First-principles data

orthorhombic barium digermanide (Imma, #74)
functional: r²SCAN
volumetric mass density: 5.51 g cm⁻³
E$_{coh}$: 3.82 eV/atom
DOS(E$_{F}$): 0.403 per eV per atom
lab value: BaGe2 (orthorhombic BaSi2 type, Pnma): density 5.14 g/cm³

trigonal LiTlTeCl$_{6}$ (P312, #149)
functional: r2SCAN+rVV10
volumetric mass density: 3.53 g cm⁻³
energy above the convex hull of competing phases: 39 meV per atom
E$_{coh}$: 2.77 eV/atom